First-principles data

Cd2Sn2SbP3 in C2 by Boltzmann equation in r2SCAN+rVV10 => share of the lattice thermal conductivity that is tunnelling between modes at 300 K by the Boltzmann equation in r2SCAN 0.55 %, ratio of the best direction's lattice thermal conductivity to the worst's at 300 K by the Boltzmann equation in r2SCAN 1.21, lattice thermal conductivity in its worst direction at 300 K by the Boltzmann equation in r2SCAN 7.62 W/(m K), mean width of the phonons, as a share of their frequency, at 300 K by the Boltzmann equation in r2SCAN 0.83 %, mean lattice thermal conductivity at 300 K by the Boltzmann equation in r2SCAN 8.38 W/(m K)
Mn3Ga2Al in #65 by r2SCAN+DMFT at 600 K with a fixed double counting, paramagnetic, with an assumed rate for phonons => resistivity at 600 K by DMFT 178 μΩ cm, paramagnet's Seebeck coefficient at 600 K by DMFT 0.0 μV/K
RbIrS2 in #166 by HSE06 hybrid DFT => computed band gap 2.29 eV
Ba2MgTe3 in Pnma by AMSET (on r2SCAN's bands) => mobility of electrons in the photodiode 25.9 cm²/(V s), mobility of holes in the photodiode 11.5 cm²/(V s)
Sc2HfN2 in #71 by r2SCAN meta-GGA => formation energy -1.67 eV/atom
AlCl3 in #12 by r2SCAN+rVV10 => formation energy -1.78 eV/atom; vs lab value: AlCl3 (hexagonal): formation enthalpy -704.2 kJ/mol (298 K)
CaSiO3 in #14 by HSE06 hybrid DFT => computed band gap 6.74 eV
Sm3WO6Cl3 in P63/m by HSE06 hybrid DFT (remark: 4f levels left out) => computed band gap 4.35 eV